DFT results

1. Cs3RbHFBr2 (Pm): r2SCAN+D3(BJ) (remark: doubtful: it includes the strain energy of another functional's geometry) enthalpy of mixing ΔH_mix from the P2/m end members Rb₄HFBr₂ and Cs₄HFBr₂ 6.734 meV per atom